We ran LDA on Nb3N2 (R-3m) (+3% biaxial strain in the (0001) plane) and found that its density of electronic states g(E) within roughly 0.2 eV on either side of the Fermi level is 0.523 states/eV per atom. When BaSnS3 (P3m1) is calculated with PBE (remark: doubtful), the density of electronic states g(E) within roughly 0.2 eV on either side of the Fermi level is 0.262 states/eV per atom. When GeSb2Se2Te2 (R-3m) (at 3 GPa) is calculated with PBE, the density of electronic states g(E) within roughly 0.2 eV on either side of the Fermi level is 0.455 states/eV per atom. We ran LDA on NbReS4 (P-6m2) (at 0.5 GPa) and found that its density of electronic states g(E) within roughly 0.2 eV on either side of the Fermi level is 0.745 states/eV per atom. When simple cubic Bi (Pm-3m) is calculated with PBEsol, the density of electronic states g(E) within roughly 0.2 eV on either side of the Fermi level is 0.533 states/eV per atom and the average electron speed at the Fermi level is 17.21 10⁵ m/s. We ran WC on AgPbF6 (P-1) (on the lattice of AgSnF6) (remark: doubtful: it relaxed to a cell whose proportions differ from the given one's by over 8%) and found that its density of electronic states g(E) within roughly 0.2 eV on either side of the Fermi level is 0.681 states/eV per atom. When ReMoS2Se2 (P3m1) is calculated with PBE+D3(BJ), the density of electronic states g(E) within roughly 0.2 eV on either side of the Fermi level is 0.484 states/eV per atom. When ordered Zr0.5Ti0.5Si (P2_1/m) is calculated with PBEsol, the density of electronic states g(E) within roughly 0.2 eV on either side of the Fermi level is 0.297 states/eV per atom. When Sc4CdPb (P-6m2) (+1% uniaxial strain along [1-100]) is calculated with PBEsol, the density of electronic states g(E) within roughly 0.2 eV on either side of the Fermi level is 1.389 states/eV per atom, the energy difference ΔE with respect to the unstrained lattice is 0.437 meV atom⁻¹ and the longitudinal stress in uniaxial tension (+) or compression (−) is 0.741 GPa. When rock-salt TiC (Fm-3m) is calculated with LDA, the density of electronic states g(E) within roughly 0.2 eV on either side of the Fermi level is 0.152 states/eV per atom and the average electron speed at the Fermi level is 5.535 10⁵ m/s. When TaCr4C5 (R-3m) (no spin) is calculated with BLYP, the density of electronic states g(E) within roughly 0.2 eV on either side of the Fermi level is 0.829 states/eV per atom. We ran PW91 on FeCoPtNi (Pmmm) and found that its density of electronic states g(E) within roughly 0.2 eV on either side of the Fermi level is 0.693 states/eV per atom, its average electron speed at the Fermi level is 3.436 10⁵ m/s, its spin polarisation of the electronic states near the Fermi level is -47.06 % and its largest local magnetic moment (spin contribution) is 2.932 Bohr magnetons.